According to HSE06, CoMn₃Mo₂ (R-3m, no. 166) has an incompressibility of 314 GPa.
At the MACE-MPA-0 (machine-learned potential) level, CIn₂NV₄ (P-3m1, no. 164) shows an incompressibility of 139 GPa.
According to PBEsol, La2AgCu (P4/mmm) has an incompressibility of 57 GPa.
According to HSE06, NbTa₅ (R-3m, no. 166) has an incompressibility of 205 GPa.
At the r²SCAN level, CoIrMnPb (Imm2, no. 44) shows an incompressibility of 156 GPa.
At the HSE06+D3(BJ) level, SnPtS2Te2 (P3m1) shows an incompressibility of 46 GPa.
According to PBEsol, AlC₂Mo₂Ti (P6₃/mmc, no. 194) has an incompressibility of 235 GPa.
According to PET-MAD-S 1.6 (machine-learned potential), S₂Se₂SnZn₂ (P2, no. 3) has an incompressibility of 46 GPa.
According to PET-MAD-S 1.6 (machine-learned potential), MoV₁₀ (C2/m, no. 12) has an incompressibility of 136 GPa.
At the r²SCAN level, Bi₂La₅Te₄Y (C2, no. 5) shows an incompressibility of 56 GPa.
At the MACE-MPA-0 (machine-learned potential) level, AlInCu (Ima2) shows an incompressibility of 74 GPa.
According to PBEsol, As₄B₂In₃P (Imm2, no. 44) has an incompressibility of 78 GPa.
At the PET-OMat-S (machine-learned potential) level, NaLi7 (Im-3m) shows an incompressibility of 12 GPa.
According to MACE-MPA-0 (machine-learned potential), Ba₂Ga₂O₅ (C2/m, no. 12) has an incompressibility of 83 GPa.
According to PET-OMAD-S (machine-learned potential), Br₄CsInK₂ (I4/mmm, no. 139) has an incompressibility of 15 GPa.
At the PET-MAD-S 1.6 (machine-learned potential) level, As₂Cu₂LiNaRb₂ (Pm, no. 6) shows an incompressibility of 23 GPa.